Simulation summary

Ti₃Ta₂Rh₄Cu [P4mm]
functional: MACE-MPA-0 (machine-learned potential)
lowest zone-center optical phonon frequency (negative if imaginary): 43.96 1/cm